V3Te4 (C2/m, No. 12) (using the V3Se4 cell parameters) was studied in DFT-r2SCAN, where its density of states within about 0.2 eV of the Fermi energy equals 0.668 states/eV per atom.
Cs2PdF6 (Fm-3m) (-1% uniaxial strain along [111]) was studied in HSE06@PBE, where its calculated band gap equals 4.49 eV.
Sr3HfSnO7 (I4mm, No. 107) was studied in DFT-PBEsol, where its calculated direct band gap equals 3.406 eV.
Within PET-OMat-S (machine-learned potential), In5AlSb6 (Immm) is found to have a lowest zone-centre optic mode frequency (negative when imaginary) of -30.18 cm-1.
Within DFT-r2SCAN, B11 ZrAg (P4/nmm) (-1% biaxial strain in the (100) plane) is found to have a density of states within about 0.2 eV of the Fermi energy of 0.540 states/eV per atom, a mean magnitude of the group velocity on the Fermi surface of 5.001 10⁵ m/s, an E(ε) − E(0) of 1.839 meV per atom and a mean in-plane normal stress in the tension-positive convention of -1.466 GPa.
HfZr2Cr (Pmmm, No. 47) (ε_biax = -1% in the (010) plane) was studied in DFT-PBEsol, where its cell length a equals 3.265 angstrom, its cell parameter along the b axis equals 4.829 angstrom, its length of lattice vector c equals 4.828 angstrom, its calculated density equals 9.006 g cm⁻³, its mean nearest-neighbour (NN) spacing equals 2.914 angstrom and its min. Cr–1NN distance equals 2.914 angstrom.
Within DFT-PBEsol, ordered Cd0.5Hg0.5Se (R3m, No. 160) is found to have a relative total energy (P4/mmm phase taken as zero) of -95.56 meV per atom.
Within DFT-r2SCAN, scandium tantalate (Cmmm, No. 65) is found to have a formation energy of -3.43 eV atom⁻¹.
Within HSE03, ordered Ge0.5Si0.5O2 (P2, No. 3) (using the SnSiO4 cell parameters) is found to have a calculated band gap of 5.13 eV.
Within DFT (LDA), Bi2RuFeO6 (Pmm2, No. 25) (remark: doubtful) is found to have a net magnetic moment μ of 0.34 μ_B/atom.
Within DFT-PBE, CoVTe4 (Cmmm) is found to have a density of states within about 0.2 eV of the Fermi energy of 0.956 states/eV per atom.
Within DFT-r2SCAN, Rb2PtSi2 (P-3m1, No. 164) is found to have a formation energy of -0.08 eV atom⁻¹.